Simulation summary

Formula, Symmetry, Method, Remark, Mixing energy relative to HgSbAs and CdSbAs in the R3m structure [meV per atom]
CdHgSb2As2, "Pm, monoclinic", hybrid DFT (HSE06), doubtful: it includes the strain energy of another functional's geometry, 13.29